Simulation summary

[optB88-vdW//r2SCAN+rVV10] bare (110) face of molybdenum, reaction C3H8N* + H2 → NMe3 + H* at a full inhibitor layer of trimethylamine (bound by NMe3 → C3H8N* + ½ H2; 3.3 per nm²), 1.54 nm² cell (remark: r2SCAN+rVV10 missed its lab check on layers' densities and losses): reaction energy (from the separated reactants to the adsorbed products) = -0.68 eV, reaction energy (from the separated reactants to the separated products) = 0.12 eV, desorption energy of the gaseous product = 0.80 eV
[HSE06-D3(BJ)//r2SCAN+rVV10 with a ωB97M-V cluster correction] Si(100)-(2×1):H with one H per dimer atom, reaction Si-H* + Ru(dmpd)2 → Si-Ru(dmpd)* + Hdmpd (with further changes of bonds; Ru(dmpd)2 = bis(2,4-dimethylpentadienyl)ruthenium), 1.18 nm² cell (remark: not checked against measurements; other bonds change too): reaction energy (from the separated reactants to the separated products) = 0.00 eV, desorption energy of the gaseous product = 0.67 eV
[r2SCAN+rVV10] bare (111) face of platinum, reaction [C4H9O3P]H* + MoCl5 → [C4H9O3P]MoCl4* + HCl at a full inhibitor layer of butylphosphonic acid (bound by BuPO3H2 → PC4H10O3* + ½ H2; 4.8 per nm²), 1.67 nm² cell (remark: not checked against measurements; a chelated product may be lower): reaction energy (from the separated reactants to the separated products) = 0.55 eV
[r2SCAN+rVV10] bare (111) face of copper, reaction [C8H17O3P]H* + RuO4 → [C8H17O3P]RuO3(OH)* at a full inhibitor layer of octylphosphonic acid (bound by OctPO3H2 → PC8H18O3* + ½ H2; 5.4 per nm²), less one molecule per cell,, 1.48 nm² cell (remark: not checked against measurements; the reference layer relaxed to a lower form): reaction energy (from the separated reactants to the adsorbed products) = -2.85 eV
[r2SCAN+rVV10] amorphous HfO2 with 6.7 OH/nm², reaction O-H* + HfCp(OMe)3 → O-Hf(C5H5)(OMe)2* + MeOH (HfCp(OMe)3 = (cyclopentadienyl)trimethoxohafnium) at a full inhibitor layer of acetic acid (bound by AcOH + OH* → C2H3O2* + H2O; 6.7 per nm²), less one molecule per cell,, 1.19 nm² cell (remark: not checked against measurements; a spectator ligand has slipped on or left its metal; one patch of a glass that a learned potential made; other bonds change too): reaction energy (from the separated reactants to the adsorbed products) = -0.75 eV
[r2SCAN+rVV10] pristine (100) surface of TiN, reaction RuO4 → RuO3* + O* at a full inhibitor layer of methanesulfonic acid (bound by MeSO3H → CH3SO3* + ½ H2; 5.6 per nm²), less one molecule per cell,, 1.78 nm² cell (remark: not checked against measurements): reaction energy (from the separated reactants to the adsorbed products) = -3.01 eV
[ωB97M-V//r2SCAN+rVV10] amorphous SiO2 with 4.1 OH/nm², reaction O-[C3H9Si]* + Co(iPr-amd)2 → O-Co(iPr-amd)* + [C3H9Si]iPr-amd (Co(iPr-amd)2 = bis(N,N'-diisopropylacetamidinato)cobalt) at a full inhibitor layer of (dimethylamino)trimethylsilane (bound by SiMe3(NMe2) + H* → SiC3H9* + C2H7N; 2.8 per nm²), 1.45 nm² cell (remark: not checked against measurements; its electronic state is in doubt; one patch of a glass that a learned potential made; the slab has a lower form): reaction energy (from the separated reactants to the separated products) = 1.61 eV
[r2SCAN+rVV10] a-MoO3 surface (4.1 OH nm⁻²) representing the native oxide of molybdenum, reaction O-H* + Ru(tmm)(CO)3 → O-Ru(CO)3(tmm·H)* (Ru(tmm)(CO)3 = tricarbonyl(trimethylenemethane)ruthenium) at a full inhibitor layer of pyridine (bound by pyridine → C5H4N* + H*; 2.0 per nm²), less one molecule per cell,, 1.46 nm² cell (remark: not checked against measurements; one patch of a glass that a learned potential made): reaction energy (from the separated reactants to the adsorbed products) = -1.01 eV
[ωB97M-V//r2SCAN+rVV10] a-Si3N4 surface at coverages of 4.3 nm⁻² for F and 4.3 nm⁻² for NH, reaction Hf(MeCp)2Me(OMe) → Hf(MeCp)2(OMe)* + Me* (opening one of the surface's Si-N bonds; Hf(MeCp)2Me(OMe) = methoxo(methyl)bis(methylcyclopentadienyl)hafnium), 1.16 nm² cell (remark: not checked against measurements; its edge-sharing tetrahedra may be unusually reactive; one patch of a glass that a learned potential made; the slab has a lower form): reaction energy (from the separated reactants to the adsorbed products) = -1.34 eV
[r2SCAN+rVV10] Cu2O(100) with 5.6 bridging OH/nm² (model of native copper oxide), reaction O-[C6H11]* + Ru(EtCp)2 → O-Ru(EtCp)* + [C6H11]EtCp (Ru(EtCp)2 = bis(ethylcyclopentadienyl)ruthenium) at a full inhibitor layer of 3-hexyne (bound by hexyne + H* → C6H11*; 2.8 per nm²), less one molecule per cell,, 1.43 nm² cell (remark: not checked against measurements): reaction energy (from the separated reactants to the adsorbed products) = 1.29 eV, reaction energy (from the separated reactants to the separated products) = 1.69 eV
[optB88-vdW//r2SCAN+rVV10] bare (110) face of tungsten, reaction C11H26NSi* + H2 → C11H27NSi + H* at a full inhibitor layer of (dimethylamino)dimethyl(octyl)silane (bound by SiMe2(nOct)(NMe2) → SiC11H26N* + CH3*; 1.3 per nm²), 1.48 nm² cell (remark: r2SCAN+rVV10 missed its lab check on layers' densities and losses; the reference surface relaxed to a lower form): reaction energy (from the separated reactants to the adsorbed products) = 0.34 eV, reaction energy (from the separated reactants to the separated products) = 2.19 eV, desorption energy of the gaseous product = 1.85 eV
[HSE06-D3(BJ)//r2SCAN+rVV10] amorphous Al2O3 with 7.2 OH/nm², reaction O-[C10H23Si]* + MoO2Cl2 → O-MoOCl2(O[C10H23Si])* at a full inhibitor layer of (dimethylamino)dimethyl(octyl)silane (bound by SiMe2(nOct)(NMe2) + H* → SiC10H23* + C2H7N; 2.7 per nm²), 1.11 nm² cell (remark: not checked against measurements; one patch of a glass that a learned potential made; the slab has a lower form): reaction energy (from the separated reactants to the adsorbed products) = -1.10 eV
[rev-vdW-DF2//r2SCAN+rVV10] bare Co(0001), reaction Hf(NMe2)4 → C8H23HfN4* + H* (by C-H scission; Hf(NMe2)4 = tetrakis(dimethylamido)hafnium) at a full inhibitor layer of butanal (bound by butanal → C4H7O* + ½ H2; 6.1 per nm²), less one molecule per cell,, 1.47 nm² cell (remark: not checked against measurements; a product has no bond to the surface, and might desorb; the inhibitors move aside, over an unknown barrier; the reference layer relaxed to a lower form): reaction energy (from the separated reactants to the adsorbed products) = 0.48 eV
[rev-vdW-DF2//r2SCAN+rVV10] bare (10-10) face of ruthenium, reaction HfCl4 → HfCl4* (between the inhibitors) at a full inhibitor layer of (dimethylamino)trimethylsilane (bound by SiMe3(NMe2) → SiC5H14N* + ½ H2; 2.2 per nm²), 0.92 nm² cell (remark: not checked against measurements; its electronic state is in doubt; r2SCAN+rVV10's magnetism here may be an artefact): reaction energy (from the separated reactants to the adsorbed products) = -2.09 eV
[RPBE//r2SCAN+rVV10] bare TaN(100), cubic phase, distorted, reaction EtOH → OEt* + H* (by O-H scission, on the surface's metal atoms; EtOH = ethanol), 1.54 nm² cell (remark: not checked against measurements; a structure isn't fully relaxed; its electronic state is in doubt; the ideal slab's distortion is peculiar to this cell): reaction energy (from the separated reactants to the adsorbed products) = -1.46 eV
[optB88-vdW//r2SCAN+rVV10] amorphous WO3 with 4.1 OH per nm² (a model of tungsten's native oxide), carrying the product of O-H* + Ru(acac)2(CO)2 → O-Ru(acac)(CO)2* + Hacac, reaction Ru(acac)(CO)2* + H2 → RuH(CO)2* + Hacac, 1.46 nm² cell (remark: not checked against measurements; one patch of a glass that a learned potential made; the precursor's own reaction is doubtful): reaction energy (from the separated reactants to the adsorbed products) = 0.19 eV, reaction energy (from the separated reactants to the separated products) = 0.84 eV, desorption energy of the gaseous product = 0.65 eV